DFT results

- a parallel bilayer of WS2 with its upper layer shifted 5/12 of the cell's long diagonal from AbA AbA stacking, under a vertical pressure of 8 GPa, sites lettered from the bottom, anions in capitals, AbA BcB is at 1/3: r2SCAN+rVV10 (remark: not checked against measurements) stacking energy (enthalpy) relative to AbA BcB 30.24 meV per unit cell, spacing of the atomic planes bounding the van der Waals gap 2.673 Å, potential step ΔV (upper minus lower vacuum) -95.1 mV
- 2L MoS2 (parallel, AbA/AbA), under a normal load of 1 GPa, stacking sequence read from the bottom, uppercase = anion: rev-vdW-DF2 (remark: not checked against measurements; sensitive to the choice of valence shells) stacking energy (enthalpy) relative to AbA BcB 104.01 meV per unit cell, spacing of the atomic planes bounding the van der Waals gap 3.502 Å